Computed values

At the r2SCAN+rVV10 level, Si3H8 on α-cristobalite SiO2(101) with 4.9 single silanols per nm² (coverage 0.61 per nm², intact) (remark: this method missed its lab check) shows an adsorption energy (negative if bound) of -0.48 eV.